DFT results

| Compound | Symmetry | Functional | Maximum local magnetic moment [Bohr magnetons] | Magnetisation μ_0M [T] | Energy of the lowest non-ferromagnetic order relative to the ferromagnetic state [meV per magnetic atom] |
|---|---|---|---|---|---|
| Rb2MnS6 | R-3 | DFT (r2SCAN) | 2.93 | 0.00 | -58 |